Simulation summary

DFT (r2SCAN) run on Au2Zn2In (space group I4/mmm) finished: interband ε2 (0.5 eV) = 69, interband ε2 (0.75 eV) = 65, interband ε2 (1 eV) = 68, interband ε2 (1.25 eV) = 34, interband ε2 (1.5 eV) = 27, interband ε2 (2 eV) = 21